DFT results

Within r2SCAN+rVV10, a shorted capacitor of polar (Pca21) Hf0.5Zr0.5O2 (111) between Ru(0001) electrodes (6 cation planes thick, ordered alloy, hcp Ru strained to fit the film, abrupt single-domain model, polarization counted from cubic fluorite, polarized from bottom to top, with one O vacancy in the outermost layer at the bottom interface, one per 45 Å², neutral cell, planes counted from the interface that the polarization points away from) (remark: not checked against measurements) is found to have a LDOS at E_F (cation plane 1) of 0.12 per eV per cation, a LDOS at E_F (cation plane 2) of 0.0066 per eV per cation, a LDOS at E_F (cation plane 3) of 0.00031 per eV per cation, a LDOS at E_F (cation plane 4) of 0.00039 per eV per cation, a LDOS at E_F (cation plane 5) of 0.0068 per eV per cation and a LDOS at E_F (cation plane 6) of 0.14 per eV per cation.